First-principles data

Q: What does PBEsol give for Ti2Si (#71)?
A: The DOS within ~0.2 eV of EF is 0.735 states/eV per atom, the ⟨vF⟩ is 2.650 10⁵ m/s, the direction-averaged ωp is 3.301 eV and the directionally averaged resistivity–mean free path product is 16.30 10⁻¹⁶ Ω m².

Q: What does LDA give for Au5SiSb (#123)?
A: The DOS within ~0.2 eV of EF is 0.247 states/eV per atom.

Q: What does HSE06 give for MgHfAu2 (#225) (fixed MgHfPd2 cell)?
A: The DOS within ~0.2 eV of EF is 0.357 states/eV per atom and the ⟨vF⟩ is 8.489 10⁵ m/s.

Q: What does LDA+SOC give for MoCu2 (#139)?
A: The DOS within ~0.2 eV of EF is 0.620 states/eV per atom and the ⟨vF⟩ is 5.368 10⁵ m/s.

Q: What does LDA give for SrMgAuGa (#160)?
A: The DOS within ~0.2 eV of EF is 0.585 states/eV per atom.

Task: estimate the rVV10 result for TaNbN (#164).
Answer: DOS within ~0.2 eV of EF 0.456 states/eV per atom

Task: estimate the HSE06 result for CoPtCu (Imm2).
Answer: DOS within ~0.2 eV of EF 0.263 states/eV per atom, spin polarization near EF -15.01 % and largest on-site spin moment 2.462 μ_B

Task: estimate the LDA result for SnMoS4 (#8).
Answer: DOS within ~0.2 eV of EF 0.373 states/eV per atom